DFT results

Q: What does r2SCAN with spin-orbit coupling, by independent particles and with the shift to HSE06's gap, at long wavelengths give for LiBiSiO4 (No. 62) (gap: HSE06, wavelength: 589, thickness: 500)?
A: The long-wave refractive index by independent particles with spin-orbit coupling is 2.01 and the long-wave birefringence by independent particles with spin-orbit coupling is 0.073.